At the PBE0-D3(BJ) level, gaseous BeCl2 shows a Be-L bond length (L bound through Cl) of 1.797 angstrom, an intrinsic atomic orbital (IAO) charge of the central Be atom of 1.52 e and a Bader charge of the central Be atom of 1.70 e.
According to ωB97X-D3(BJ), gaseous BeCl⁺ (singlet, cation of: beryllium monochloride) has a d(Be–Cl) of 1.726 angstrom.